Calculated properties

compound	symmetry	functional	remark	YSc4N5–YAl4N5 mixing energy (Immm endmembers as reference) [meV per atom]
YSc2Al2N5	Immm	PET-MAD-S 1.6 (machine-learned potential)	doubtful: the cell and its end members may not have kept one structure	105.4